Simulation summary

| formula | system | functional | remark | O 1s binding energy shift in the initial-state approximation, relative to the O mean in the pristine film [eV] | ΔEB(O 1s, initial state) with respect to the same site in the defect-free cell [eV] |
|---|---|---|---|---|---|
| amorphous InGaZnO4 | O atom (bonded to 2 In and 1 Ga; to 3 In and 1 Ga without the defect; 3.23 Å from the defect) at an O vacancy holding two H (charge +2; as one H on metal and a hydroxyl; the missing O was bonded to 2 Ga and 1 Zn; nearest metals Ga at 1.8 Å, Ga at 1.9 Å, Zn at 2.5 Å, Zn at 3.9 Å and Ga at 3.9 Å) | DFT (r2SCAN) | not checked against measurements; a learned potential made the glass; without the cell's charged background, about 0.2 eV higher per unit of positive charge; with the core hole its sign may differ | -0.34 | -0.28 |